DFT results

When NbRu4CuAl4 [Amm2] is calculated with BEEF-vdW, the D(E) averaged from about 0.2 eV below to about 0.2 eV above EF is 0.368 states/eV per atom. We ran rVV10 on the (100) face of AuAg2In [I-4m2] (8.3 Å film) (remark: doubtful) and found that its D(E) averaged from about 0.2 eV below to about 0.2 eV above EF is 0.326 states/eV per atom.